Calculated properties

We ran HSE06 on r2SCAN geometries on a Zn atom (bonded to 4 O; 3.43 Å from the defect) at interstitial H (charge -1; as H on metal; nearest metals In at 1.8 Å, Ga at 2.7 Å, Zn at 2.8 Å, Ga at 3.1 Å and In at 3.3 Å) in low-density amorphous InGaZnO4 (4.75 g/cm³) (remark: such values missed their lab check; a learned potential made the glass; usually not the lowest form at this charge) and found that its C_Q(⁶⁷Zn) is -9.7 MHz.
When the reaction SiMe2(NMe2)2 → SiMe2(NMe2)* + NMe2* (SiMe2(NMe2)2 = bis(dimethylamino)dimethylsilane) on a-HfO2 (6.7 OH/nm²) (in-plane cell area 1.19 nm², pressure of the gas 10 Pa) is calculated with transition-state theory on rev-vdW-DF2//r2SCAN+rVV10 (remark: this method missed its lab check on sticking probabilities; one patch of a glass that a learned potential made; with estimated vibrations), the lg(k/s⁻¹) for the reaction starting from the adsorbed state, 250 °C is -1.5.
When a freestanding 1.82-nm-thick (111)-oriented thin film of Mo in Im-3m, #229 (20 monolayers, 300 K, transport along [10-1]) is calculated with PBEsol on rescaled r2SCAN geometries (remark: not checked against measurements), the width-normalized ballistic conductance is 9.74 G₀/nm, the area-normalized ballistic conductance is 0.418 ×10¹⁵ S/m², the (G_bal/A)/(G_bal/A)_bulk is 0.338 and the conductivity relative to bulk at the same constant relaxation time is 0.143.
We ran RPBE//r2SCAN+rVV10 on the removal of one surface atom as NiI2(g) on initially bare NiSi(010), in the setting Pnma, whose b is the shortest axis, after adsorbing 7.1 I per nm² (1.13 nm² cell) (remark: not checked against measurements; a rebuilt layer, which a real surface needn't reach; an upper bound; the starting surface has a lower form) and found that its ΔE_removal at the most favorable site found, with any ligands drawn from the surface is 2.05 eV.
When the polar Pca2₁ phase of ZrO2 with 6.25 cat.% Y and compensating vacancies on 1.56% of O sites ((111) film, -1% biaxial strain, Zr30Y2O63 SQS cell, single domain, axis 1 = long axis, axis 3 ∥ P (fluorite reference)) is calculated with LDA (remark: not checked against measurements), the substrate-clamped piezoelectric constant d33,f in the out-of-plane direction is -2.25 pm/V.
We ran transition-state theory on HSE06-D3(BJ)//r2SCAN+rVV10 on the reaction O-H* + Ru(EtCp)(NC4H4) → O-Ru(EtCp)* + pyrrole (Ru(EtCp)(NC4H4) = (ethylcyclopentadienyl)(pyrrolyl)ruthenium) at a full inhibitor layer of bis(dimethylamino)dimethylsilane (bound by SiMe2(NMe2)2 + H* → SiC4H12N* + C2H7N; 2.1 per nm²) on a-SiO2 (4.1 OH/nm²) (in-plane cell area 1.45 nm², pressure of the gas 10 Pa) (remark: not checked against measurements; no saddle was found; one patch of a glass that a learned potential made; the products lie above the transition state; the slab has a lower form; with estimated vibrations) and found that its log10 of the site-normalized net reaction rate in s⁻¹ at 150 °C, with competing channels neglected is -11.6, its log10 of the site-normalized net reaction rate in s⁻¹ at 250 °C, with competing channels neglected is -8.7 and its log10 of the site-normalized net reaction rate in s⁻¹ at 350 °C, with competing channels neglected is -6.9.
We ran scalar-relativistic r2SCAN on the isolated neutral C–W diatomic system (energies in the center-of-mass system, classical scattering by the repulsive branch of the lowest state identified) (remark: not checked against measurements) and found that its diffusion cross-section Q⁽¹⁾ at E = 100 eV is 2.57 Å², its diffusion cross-section Q⁽¹⁾ at E = 300 eV is 1.57 Å², its diffusion cross-section Q⁽¹⁾ at E = 1000 eV is 0.787 Å² and its diffusion cross-section Q⁽¹⁾ at E = 3000 eV is 0.369 Å².
We ran HSE06 on an Y dopant on a Ti site in anatase (TiO2) (charge +1, spin 1, about D2d symmetry, nucleus: O with 2 Ti at 2.13 to 2.14 Å and 1 Y at 2.33 Å, with the most spin, mean of 2 alike) (remark: a lower, rearranged state exists) and found that its ¹⁷O A-tensor eigenvalue of smallest magnitude is 40.5 MHz, its oxygen-17 hyperfine interaction tensor eigenvalue with the middle absolute value is 41.7 MHz, its largest-magnitude principal value of the ¹⁷O hyperfine tensor is -155 MHz and its core contribution to the ¹⁷O Fermi contact term is 56.0 MHz.
When the band of the antisymmetric N-H stretch of weakly hydrogen-bonded NH2 bonded to Al (6 modes per cell) at the reacting site before the step N-H* + HfCl4 → N-HfCl3* + HCl on (NH2 + H)/AlN(10-10) at full coverage (one NH2 atop each surface Al, one H atop each surface N) (0.9 nm² per periodic cell) is calculated with PBEsol, the average length of the bonds undergoing the stretching vibration is 1.024 Å.
We ran rev-vdW-DF2 on solid Gd(iPr-guan)3 (molecular solid, space group: P-1, formula units per primitive cell: 2) (remark: this method missed its lab check on differences between like compounds) and found that its zero-point energy contribution to the sublimation enthalpy is -4.2 kJ/mol.
When a Si atom (bonded to 4 O at 1.61 to 1.64 Å; 6.1 Å into the amorphous SiO2 from the interface at the Si face (0001) of 4H-SiC) in a stack of nitrided SiO2 on the (0001) and (000-1) faces of 4H-SiC is calculated with HSE06 (remark: one small model of the interface), the ground-state IAO charge of Si is 1.85 e.
When a P dopant on an O site in beta-Ga2O3 in C2/m, #12 (3-fold O site (bonded to 2 tetrahedral Ga), q = +1, off-site P, without phonon–carrier scattering, defect density 1e20 cm⁻³) is calculated with HSE06 (partly with r2SCAN force constants) + T-matrix and Boltzmann transport (remark: the same calculation in r2SCAN missed its lab check on dopants that give free carriers; the longest shear waves are probably too slow), the average phonon-defect scattering rate at 1 THz due to the mass difference only is 0.0034 ns⁻¹.
When Zn/Ta co-substituted wurtzite GaN with cation-site fractions of 4.17% Zn and 2.08% Ta (cell and ions relaxed to zero stress, one Ga45Zn2TaN48 SQS cell, single ferroelectric domain) is calculated with PBEsol (remark: not checked against measurements), the e33 is 0.78 C/m2, the e31 is -0.42 C/m2, the e15 is -0.28 C/m2 and the e31,eff of a substrate-clamped thin film is -0.63 C/m2.
We ran ωB97M-V//ωB97X-D3(BJ) on the gas-phase dissociative electron attachment e⁻ + MoCl2(NCMe)2 → MoCl(NCMe)2⁻ (rearranged) + Cl (NCMe: acetonitrile) (remark: not checked against measurements; spin-contaminated) and found that its thermochemical reaction threshold ΔE(0 K) is 2.76 eV.
When Cu–F bond cleavage in adsorbed CuF on Cu(111), leaving Cu* and F* is calculated with harmonic transition-state theory on optB88-vdW//rev-vdW-DF2 (remark: the same calculation in rev-vdW-DF2 missed its lab check on barriers), the lg(k_fwd/s⁻¹) at 200 °C is 11.0, the lg(k_fwd/s⁻¹) at 300 °C is 11.3, the lg(k_fwd/s⁻¹) at 400 °C is 11.6, the log10 kb (s⁻¹ per site, unit coverages) at 300 °C is 11.7 and the log10 of the reaction probability per gas-surface collision at 300 °C is 0.0.
When a Zn atom (bonded to 4 O; 3.84 Å from the defect) at an O vacancy (charge +2; the missing O was bonded to 1 In, 1 Ga and 2 Zn; nearest metals Zn at 1.9 Å, Ga at 2.0 Å, In at 2.0 Å, Zn at 2.7 Å and Zn at 3.7 Å) in amorphous In-Ga-Zn oxide (In:Ga:Zn = 2:1:1) is calculated with r2SCAN (remark: not checked against measurements; a learned potential made the glass; includes a lasting rearrangement of the glass; without the cell's charged background, about 0.2 eV higher per unit of positive charge; with the core hole its sign may differ), the initial-state chemical shift of the Zn 1s binding energy from its mean in the defect-free film is -0.08 eV and the Zn 1s binding energy shift without final-state effects, relative to the same atom in the absence of the defect is -0.06 eV.